When the reaction IrCp(CO)2* + O* → IrCp(CO)* + CO2* on Ir(211) is calculated with harmonic transition-state theory on rev-vdW-DF2 (remark: this method missed its lab check on barriers; a pose with a barely broken bond is lower; a lower path, on which other bonds change too, may exist; only an estimate, as no saddle converged), the log10 of the forward rate constant in s⁻¹ (200 °C, per site at unit coverages) is -8.3, the log10 of the forward rate constant in s⁻¹ (300 °C, per site at unit coverages) is -4.7 and the log10 of the forward rate constant in s⁻¹ (400 °C, per site at unit coverages) is -2.1.